Compound, Space group, System, Theory, Remark, Result
amorphous phase of In-Ga-Zn-O with 1:3:6 cation stoichiometry, -, "O atom (neighbours Ga at 1.84 Å (which has 4 O), Zn at 2.04 Å (4 O), Zn at 2.06 Å (4 O), In at 2.20 Å (6 O); 3.68 Å from the defect) at an O vacancy (charge +2; the missing O was bonded to 2 In, 1 Ga and 1 Zn; nearest metals In at 2.0 Å, Zn at 2.2 Å, Ga at 2.3 Å, In at 2.7 Å and Zn at 3.3 Å), convolved with a 1 eV broadening function, energies calibrated on the observed peak of ZnO", r²SCAN with half a core hole, not checked against measurements; a learned potential made the glass; includes a lasting rearrangement of the glass, O K-edge absorption intensity at the top of peak 1 of 3 (as a cross section) 1.16 Mb; cross section at the 2nd of 3 maxima in the O K-edge NEXAFS 1.15 Mb; O K-edge XANES intensity at the top of peak 3 of 3 (as a cross section) 0.69 Mb
wurtzite GaN, P63mc, "In on Ga's site, neutral", r2SCAN meta-GGA, -, on-site force constant of In along the softest direction 18.5 eV/Å²; on-site force constant of In along the intermediate principal axis 19.5 eV/Å²; In self-force constant along the stiffest principal axis 19.5 eV/Å²
[ReO₃(OH)(H₂O)] = [ReO₄]⁻ + H₂O + H⁺ in water, -, -, ωB97M-V/SMD//B3LYP-D4 with 12 explicit outer waters, this method missed its lab check; the method's mean absolute error on like measurements is 1.6 log units; a species may have a lower form, −log Ka at 25 °C -6.0; standard Gibbs free energy of reaction at 25 °C -34.3 kJ/mol
OH-terminated amorphous Al₂O₃ (7.2 OH nm⁻²), -, "tetrakis(dimethylamido)molybdenum adsorbed on a full inhibitor layer of aniline (bound by aniline + OH* → C6H6N* + H2O; 4.5 per nm²), A = 1.11 nm² per cell", r²SCAN+rVV10, one patch of a glass that a learned potential made; the slab has a lower form, minimum molecule–inhibitor H–H distance 2.19 angstrom; height of the precursor Mo atom above the topmost heavy atom of the undisturbed layer 3.4 angstrom; Q_Bader(adsorbate) 0.01 e